DFT results

Formula & System & Method & Remark & Result \\
\hline
clean (100) surface of TiN & reaction [C2H3O2]* + TiCl4 → Cl* + [C2H3O2]TiCl3* at a full inhibitor layer of acetic acid (bound by AcOH → C2H3O2* + ½ H2; 5.6 per nm²), in-plane cell area 1.78 nm² & rev-vdW-DF2//r2SCAN+rVV10 & not checked against measurements; an unconfirmed saddle; the adsorbed precursor is ionized, so this holds only at about one per cell & surface reaction barrier starting from the adsorbed state 0.63 eV \\
methylated amorphous SiO$_2$ with 2.8 × 10¹⁴ Si-CH$_3$/cm² and 1.4 × 10¹⁴ OH/cm² (SiOCH model) & reaction nPrCOOH → C4H7O2* + H* (by O-H scission, opening one of the surface's Si-O bonds; nPrCOOH = butanoic acid), in-plane cell area 1.45 nm² & ωB97M-V//r2SCAN+rVV10 & r2SCAN+rVV10 missed its lab check on barriers; one patch of a glass that a learned potential made; the slab may have a lower form & surface reaction barrier starting from the adsorbed state 1.74 eV; E$_{TS}$ relative to the separated reactants 0.76 eV \\
H-terminated Si(001)-(2×1) under −3.0% in-plane strain & reaction Si2H6(g) + H* → SiH3* + SiH4(g) (exchange with a surface group; the molecule's Si atom gives one of its own H atoms to the leaving group, and takes the surface's) at a surface Si atom, in-plane supercell area 2.22 nm² & ωB97M-V//r2SCAN+rVV10 & not checked against measurements & barrier height referenced to the adsorbed state 1.87 eV; E$_{TS}$ relative to separated reactants 1.43 eV; reverse activation energy from the adsorbed products 1.94 eV; ΔE‡_overall, largest rise from any state to a subsequent one, desorption step included 1.87 eV \\
bare Cu(111) & reaction Ru(EtCp)2 → Ru(EtCp)* + EtCp* (Ru(EtCp)2 = bis(ethylcyclopentadienyl)ruthenium) at a full inhibitor layer of CF3COOH (bound by CF3COOH → C2O2F3* + ½ H2; 6.1 per nm²), less one molecule per cell,, 1.48 nm² cell & rev-vdW-DF2//r2SCAN+rVV10 & not checked against measurements; a surface atom is drawn up, over an unknown barrier; from a constrained structure, not a true saddle; the adsorbed precursor is ionized, so this holds only at about one per cell; the inhibitors move aside, over an unknown barrier & surface reaction barrier starting from the adsorbed state 4.38 eV \\
α-AlF$_3$(01$\bar{1}$2) with one extra AlF$_3$ formula unit & ligand transfer F* + AlCl2(CH3) → Cl* + AlFCl(CH3), which hands Cl to the added Al atom (originally bonded to 5 F), 1.92 nm² slab cell & ωB97M-V//r2SCAN+rVV10 & r2SCAN+rVV10 missed its lab check on barriers; a higher saddle may lie on the way; a lower path may exist; the barrier may be largely the molecule's release from another site & E(TS) − E(adsorbed state) 2.91 eV; transition state energy with respect to the separated reactants 0.18 eV; reverse activation energy from the adsorbed products 1.74 eV; max_(i<j) (E$_j$ − E$_i$) along the reaction path, including desorption 3.00 eV \\
H-covered Si(001)-2×1, with one C atom just under the site & reaction GeH4(g) + H* → GeH3* + H2(g) (exchange with a surface group; the molecule's Ge atom gives one of its own H atoms to the leaving group, and takes the surface's) at a surface Si atom, 2.36 nm² cell & RPBE//r2SCAN+rVV10 & not checked against measurements & barrier height referenced to the adsorbed state 1.99 eV; E$_{TS}$ relative to separated reactants 2.19 eV; reverse activation energy from the adsorbed products 2.11 eV; ΔE‡_overall, largest rise from any state to a subsequent one, desorption step included 2.19 eV \\
amorphous Al2O3 with 7.2 OH per nm² & reaction C5H15N2OSi* + H* → C5H16N2OSi at a full inhibitor layer of tris(dimethylamino)(methyl)silane (bound by SiMe(NMe2)3 + H* → SiC5H15N2* + C2H7N; 1.8 per nm²), 1.11 nm² cell & optB88-vdW//r2SCAN+rVV10 & r2SCAN+rVV10 missed its lab check on layers' densities and losses; one patch of a glass that a learned potential made; the slab has a lower form & activation energy 0.74 eV; E$_{rxn}$, adsorbed final state 0.63 eV; energy of reaction to the separated products 2.04 eV; gaseous product desorption energy 1.41 eV \\
clean GaAs(001)-β2(2×4) & reaction H2S(g) → SH* + H* (dissociative adsorption) at the two atoms of one dimer (bare As and bare As), the dimer is a top one, 2.55 nm² cell & RPBE//r2SCAN+rVV10 & r2SCAN+rVV10 missed its lab check on barriers; the saddle may be that of another motion & activation energy from an intermediate 1.41 eV; E$_{TS}$ relative to separated reactants 0.99 eV; E$_a$,rev (from an intermediate) 0.90 eV \\
Si$_4$O$_5$N$_2$ (amorphous) & reaction Si-O + NH3 → Si-NH2 + H-O of one molecule with one Si-O bond, one bond selected for low TS and product energies, r = 1.67 Å, CN(attacked Si) = 3 O + 1 N, CN(leaving O) = 2 Si, angle at the leaving atom 91° & rev-vdW-DF2 on r2SCAN+rVV10 geometries & barely checked against measurements; a learned potential made the glass; other bonds change too; probably about 0.2 eV too low, to judge by coupled cluster on molecules; the highest of 2 saddles; the molecule is no longer intact at the start & reaction barrier measured from the molecule's most stable state beside the bond 0.88 eV \\
hydroxylated β-Ga$_2$O$_3$(010) with a terminal-OH coverage of 5.8 per nm² and a bridging-OH coverage of 5.8 per nm² & reaction O-H* + SnCl4 → O-SnCl3* + HCl (first ligand exchange), in-plane supercell area 1.37 nm² & r2SCAN+rVV10 & this method missed its lab check on barriers; the saddle covers only part of the step & barrier height referenced to the adsorbed state 1.31 eV; E$_{TS}$ relative to separated reactants -0.59 eV; reverse activation energy from the adsorbed products 0.09 eV; ΔE‡_overall, largest rise from any state to a subsequent one, desorption step included 1.44 eV \\
amorphous hydrogenated silicon with 10 at.% hydrogen content (simulated as H$_{12}$Si$_{108}$) & reaction Si-H + HF → Si-F + H2 of one molecule with one Si-H bond, at one 1.49 Å bond picked for a low transition state, with the attacked Si bonded to H at 1.49, H at 1.49, Si at 2.30 and Si at 2.30 Å, and the leaving H to Si at 1.49 Å, the 1st of 2 such & PBE0-D3(BJ) on r2SCAN+rVV10 geometries & barely checked against measurements; a learned potential made the glass; other bonds change too; probably about 0.2 eV too low, to judge by coupled cluster on molecules; the highest of 2 saddles & reaction barrier measured from the molecule's most stable state beside the bond 1.39 eV \\
(001)-(2×1) surface of Si$_{0.25}$Ge$_{0.75}$ strained to silicon (−3.0%), hydrogen-terminated away from the reaction site & reaction SiHCl3(g) → SiHCl2* + Cl* (dissociative adsorption) at the two atoms of one dimer (bare Si and bare Si), in-plane supercell area 2.36 nm² & HSE06-D3(BJ)//r2SCAN+rVV10 with a ωB97M-V cluster correction & r2SCAN+rVV10 missed its lab check on barriers; a barrierless path may exist; one random arrangement of the alloy & barrier height referenced to the adsorbed state 0.28 eV; E$_{TS}$ relative to separated reactants -0.28 eV; reverse barrier 2.26 eV; energetic span δE, max(E$_j$ − E$_i$) with state j after state i 0.28 eV \\
clean Si(001)-(2×1) under +1.5% biaxial strain & reaction Ge (adatom) + Si (top layer) → Ge (top layer) + Si (adatom) (an adatom's exchange into the top layer), in-plane supercell area 2.44 nm² & r2SCAN+rVV10 & not checked against measurements; a bare dimer is flat rather than buckled in some state; a spin crossing wasn't calculated; its electronic state is in doubt; on this stretched face a flat dimer may be lower & activation energy from an intermediate 1.37 eV; reverse barrier 1.08 eV; energetic span δE, max(E$_j$ − E$_i$) with state j after state i 1.37 eV \\
Ge(111) terminated with one Cl per outermost Ge atom & etch step (*Ge)GeCl3 + HCl(g) → *GeH + GeCl4(g) (HCl breaking the last Ge-Ge back bond; once the site has reacted with 2 HCl), 1.25 nm² slab cell & rev-vdW-DF2//r2SCAN+rVV10 & r2SCAN+rVV10 missed its lab check on barriers; a barrierless path may exist; a lower path may exist; includes the strain of a crowded layer; its electronic state is in doubt; other bonds change too & E(TS) − E(adsorbed state) 2.01 eV; transition state energy with respect to the separated reactants 1.86 eV; reverse activation energy from the adsorbed products 3.41 eV; max_(i<j) (E$_j$ − E$_i$) along the reaction path, including desorption 2.01 eV \\
a-HfO$_2$ with 6.7 F/nm² & etch step *HfF4 + HF(g) → *HfF4-F + H (on 1 O) (HF splitting its H-F bond), 1.19 nm² cell, Hf site starting with 1.96, 2.03 and 2.03 Å bonds to O and 2.16, 2.18, 2.25 and 2.43 Å bonds to F & HSE06-D3(BJ)//r2SCAN+rVV10 & not checked against measurements; a barrierless path may exist; a higher saddle may lie on the way; one patch of a glass that a learned potential made; one site of one small amorphous model; the saddle covers only a later part of the step; the surface is metastable, as it has a lower form & E(TS) − E(adsorbed state) 0.38 eV; transition state energy with respect to the separated reactants -0.69 eV \\
amorphous WO3 with 4.1 OH per nm² (a model of tungsten's native oxide) & reaction O-H* + Hf(NMe2)4 → O-Hf(NMe2)3* + HNMe2 (Hf(NMe2)4 = tetrakis(dimethylamido)hafnium) at a full inhibitor layer of trimethoxy(propyl)silane (bound by Si(nPr)(OMe)3 + H* → SiC5H13O2* + CH4O; 2.0 per nm²), 1.46 nm² cell & rev-vdW-DF2//r2SCAN+rVV10 & not checked against measurements; from a constrained structure, not a true saddle; its electronic state is in doubt; one patch of a glass that a learned potential made & surface reaction barrier starting from the adsorbed state 1.22 eV \\
amorphous Si3N4 with 4.3 F and 4.3 NH per nm² & etch step (*N)2SiF2 + H2O(g) → (*N)SiF2(OH) + *NH (H2O breaking the Si-N back bond; once the site has reacted with 1 HF), 1.16 nm² cell, Si site starting with 1.58 and 1.58 Å bonds to F and 1.73 and 1.74 Å bonds to N & r2SCAN+rVV10 & this method missed its lab check on barriers; its edge-sharing tetrahedra may be unusually reactive; one patch of a glass that a learned potential made; one site of one small amorphous model; the surface is metastable, as it has a lower form & E(TS) − E(adsorbed state) 1.45 eV; transition state energy with respect to the separated reactants 0.92 eV; reverse barrier 1.68 eV \\
clean AlN(0001)-(2×2) with Al adatoms & reaction N2H4(g) → N2H3* + H* (dissociative adsorption; N2H3 goes to the Al rest atom and H to the Al adatom) at an adatom and the nearest rest atom (bare Al and bare Al), in-plane supercell area 1.00 nm² & RPBE//r2SCAN+rVV10 & r2SCAN+rVV10 missed its lab check on barriers & barrier height referenced to the adsorbed state 0.72 eV; E$_{TS}$ relative to separated reactants -0.51 eV; reverse barrier 1.12 eV \\
clean Re(0001) slab & etch step NF3(g) → F (on 1 Re) + NF2 (on 1 Re) (NF3 breaking its N-F bond), 1.05 nm² slab cell & rev-vdW-DF2//r2SCAN+rVV10 & not checked against measurements & E(TS) − E(adsorbed state) -0.02 eV; transition state energy with respect to the separated reactants -0.45 eV; reverse barrier 2.40 eV; highest overall barrier between any state and a later state on the energy profile 0.00 eV \\
otherwise H-terminated GaN(0001) with one Si atom substituted at the nearest equivalent top-layer site not bonded to the reaction site & reaction CH3* + H* → CH4(g) (recombinative desorption) at two neighbouring top atoms (Ga-CH3 and Ga-H), θ(H) = 3/4, in-plane cell area 1.05 nm² & HSE06-D3(BJ)//r2SCAN+rVV10 & r2SCAN+rVV10 missed its lab check on barriers & activation barrier 2.81 eV; reverse activation energy from the adsorbed products 0.55 eV \\
amorphous MgSiO3 & reaction Si-O + H2O → Si-OH + H-O of one molecule with one Si-O bond, at one 1.6 Å bond picked for a low transition state, with the attacked Si bonded to 4 O, and the leaving O to 1 Si and 3 Mg at angles of 116°, 118° and 139° to the bond & r2SCAN+rVV10 & barely checked against measurements; a learned potential made the glass; other bonds change too; probably about 0.2 eV too low, to judge by coupled cluster on molecules; the search is unsure in glasses with a metal; includes the molecule's move from another atom, where it may react more easily; the attacked bond doesn't fully break & reaction barrier measured from the molecule's most stable state beside the bond 1.23 eV \\
otherwise clean Si(001)-(2×1) with the first atom dimerised to one Sb atom & reaction H* + H* → H2(g) (recombinative desorption) at neighbouring atoms of two dimers in one row (Si-H and Si-H), in-plane supercell area 2.36 nm² & r2SCAN+rVV10 & this method missed its lab check on barriers; a bare dimer is flat rather than buckled in some state & activation barrier 2.28 eV; reverse activation energy from the adsorbed products 0.10 eV \\
YF$_3$(010) surface & ligand transfer F* + BCl3 → Cl* + BFCl2, which hands Cl to a top Y atom (originally bonded to 8 F), 1.66 nm² slab cell & r2SCAN+rVV10 & this method missed its lab check on barriers; a lower path may exist; the saddle may be that of another motion & E(TS) − E(adsorbed state) 0.27 eV; transition state energy with respect to the separated reactants -0.71 eV; reverse activation energy from the adsorbed products 0.13 eV; max_(i<j) (E$_j$ − E$_i$) along the reaction path, including desorption 0.49 eV \\
a-Ta$_2$O$_5$ with an OH site density of 4.7 sites/nm² & reaction C5H13O2Si* + H2O → C5H14O3Si + H* at a full inhibitor layer of trimethoxy(propyl)silane (bound by Si(nPr)(OMe)3 + H* → SiC5H13O2* + CH4O; 1.6 per nm²), in-plane cell area 1.27 nm² & r2SCAN+rVV10 & this method missed its lab check on layers' densities and losses; one patch of a glass that a learned potential made; other bonds change too; the slab has a lower form & surface reaction barrier starting from the adsorbed state 2.44 eV; E$_{TS}$ relative to the separated reactants 1.89 eV; reaction energy before product desorption, relative to the separated reactants -0.26 eV; energy of the separated products relative to the separated reactants 1.46 eV; gaseous product desorption energy 1.72 eV \\
hydroxylated monoclinic ZrO2(-111), with 4.5 bridging OH per nm² & reaction MoO2Cl2 → MoO2Cl* + Cl*, 1.33 nm² cell & HSE06-D3(BJ)//r2SCAN+rVV10 & r2SCAN+rVV10 missed its lab check on barriers; includes a rearrangement of the surface; other bonds change too & surface reaction barrier starting from the adsorbed state 0.51 eV \\
H-covered Si(001)-(2×1) whose reaction site has one As atom directly underneath & reaction H* + H* → H2(g) (recombinative desorption) at the two atoms of one dimer (Si-H and Si-H), in-plane supercell area 2.36 nm² & rev-vdW-DF2//r2SCAN+rVV10 & r2SCAN+rVV10 missed its lab check on barriers & activation barrier 2.13 eV \\
H-covered GaN(0001)-2×2 with N adatoms & reaction CH3(g) + H* → CH4(g) (abstraction by a radical) at a surface N adatom, 1.05 nm² cell & RPBE//r2SCAN+rVV10 & r2SCAN+rVV10 missed its lab check on barriers; a higher saddle may lie on the way; an electron probably moves on adsorption; the barrier may be largely the molecule's release from another site; the surface has already gained unpaired spins & barrier height referenced to the adsorbed state 0.83 eV \\
amorphous InGaZnO$_4$ surface bearing 6.9 OH groups per nm² & reaction O-H* + O-Zr(NEtMe)3* → (O)2Zr(NEtMe)2* + HNEtMe (later ligand exchange; following O-H* + Zr(NEtMe)4 → O-Zr(NEtMe)3* + HNEtMe; the grafted Zr is bonded to one O and one OH of the surface), in-plane supercell area 1.16 nm² & r2SCAN+rVV10 & this method missed its lab check on barriers; a higher saddle may lie on the way; may be largely strain; one patch of a glass that a learned potential made; the saddle covers only a later part of the step; the saddle may be that of another motion & ΔE‡ (from the start of the path) 0.08 eV \\
amorphous SiCN:H with a hydrogen content of 39 at.% (simulation cell Si$_{36}$N$_{22}$C$_{28}$H$_{54}$) & reaction Si-N + CH3OH → Si-OCH3 + H-N of one molecule with one Si-N bond, via the lowest-energy TS located among the bonds studied & rev-vdW-DF2 on r2SCAN+rVV10 geometries & barely checked against measurements; the glass is a bond-switching model; probably about 0.2 eV too low, to judge by coupled cluster on molecules; the attacked bond doesn't fully break & reaction barrier measured from the molecule's most stable state beside the bond 0.94 eV \\
amorphous Si2N2O with 1.7 NH2, 3.4 OH and 3.4 NH per nm² & reaction N-H* + SiMe3(NMe2) → N-SiMe3* + HNMe2 (SiMe3(NMe2) = (dimethylamino)trimethylsilane), 1.18 nm² cell & ωB97M-V//r2SCAN+rVV10 & r2SCAN+rVV10 missed its lab check on barriers; its edge-sharing tetrahedra may be unusually reactive; one patch of a glass that a learned potential made; the slab has a lower form & surface reaction barrier starting from the adsorbed state 1.13 eV; E$_{TS}$ relative to the separated reactants 0.31 eV \\
Mo(110) (clean surface) & reaction Hthd → thd* + H* (by O-H scission; Hthd = 2,2,6,6-tetramethyl-3,5-heptanedione (enol)), in-plane cell area 1.54 nm² & optB88-vdW//r2SCAN+rVV10 & r2SCAN+rVV10 missed its lab check on barriers & surface reaction barrier starting from the adsorbed state 0.61 eV; E$_{TS}$ relative to the separated reactants -2.12 eV \\
otherwise hydrogen-terminated Ge(001) 2x1 surface & reaction Si2H6(g) → Si2H5* + H* (dissociative adsorption; Si2H5 goes to the Ge atom and H to the Sn atom) at the two atoms of one dimer (bare Ge and bare Sn), in-plane supercell area 2.56 nm² & RPBE//r2SCAN+rVV10 & r2SCAN+rVV10 missed its lab check on barriers; a lower path may exist & barrier height referenced to the adsorbed state 0.95 eV; E$_{TS}$ relative to separated reactants 1.18 eV; reverse barrier 1.67 eV; energetic span δE, max(E$_j$ − E$_i$) with state j after state i 1.18 eV \\